Within r²SCAN, SrCuAlGe2 [I-4m2] is found to have a small-sphere absorption in water over the 400–700 nm range of 10 μm²/μm³ and a small-sphere absorption in water over the 700–1350 nm range of 6.1 μm²/μm³.

Sr₂Pd₂Ag₃ [C2/m] was studied in r²SCAN, where its unscreened free-electron (Drude) plasma energy equals 4.05 eV, its smallest eigenvalue of the unscreened plasma frequency tensor equals 3.64 eV, its lowest plasmon energy equals 8.26 eV, its LSPR quality factor −ε′/ε″ (λ = 633 nm) equals 0.34, its solar absorptance at zero transmittance equals 42 % and its luminous transmittance T_lum for a 10 nm thin film equals 43 %.